First-principles data

rev-vdW-DF2 gives CCCHCHCHCHCHO/Cu(111) a shortest bond from adsorbate C to surface Cu of 1.92 Å, a shortest bond from adsorbate O to surface Cu of 2.15 Å, a longest C-C bond length within the adsorbate of 1.45 Å and a C-O bond length within the adsorbate of 1.32 Å.